- Li4Au2InSn (space group P-4m2): r²SCAN net magnetic moment 0.00 μB per atom
- Sn17Ge2 (space group P1): r²SCAN net magnetic moment 0.00 μB per atom
- Bi2MnTiO6 (space group P2_1): r²SCAN net magnetic moment 0.00 μB per atom
- Ti2Be2C3 (space group P63/mmc): r²SCAN net magnetic moment 0.00 μB per atom
- Sc3TiRh4AsTe3 (space group P-42m): r²SCAN+rVV10 net magnetic moment 0.00 μB per atom
- lead thiosilicate (space group P2_1/c): r²SCAN+rVV10 net magnetic moment 0.00 μB per atom
- ScHf2Pt3SnGeBi (space group Imm2): r²SCAN net magnetic moment 0.00 μB per atom
- trigonal BaSi2 (space group P-3m1): optB86b-vdW net magnetic moment 0.00 μB per atom
- InGa2Sb3 (space group Cc): r²SCAN+rVV10 net magnetic moment 0.00 μB per atom
- Ti5ZnB8 (space group P-6m2): r²SCAN net magnetic moment 0.00 μB per atom
- tantalum heminitride (space group Pnnm): r²SCAN net magnetic moment 0.00 μB per atom
- LaBiTc2O10 (space group P1): r²SCANh net magnetic moment 0.00 μB per atom
- Zn4TeS3 (space group I-42m): r²SCAN+rVV10 net magnetic moment 0.00 μB per atom
- silver bismuth sulphide (space group C2/c): r²SCAN net magnetic moment 0.00 μB per atom
- Ti2MoC2O (space group P63/mmc): PBEsol net magnetic moment 0.00 μB per atom
- beta-potassium bismuth disulfide: r²SCAN+rVV10 net magnetic moment 0.00 μB per atom